Computed values

Q: What does hybrid DFT (HSE06) give for Cd2Zn3S2Te3 (space group R3m) (+2% biaxial strain in the (0001) plane, other dimensions held)?
A: The calculated band gap is 1.04 eV.

Q: What does M06-SX give for MoSnSe3Te (space group Pm)?
A: The calculated band gap is 0.00 eV.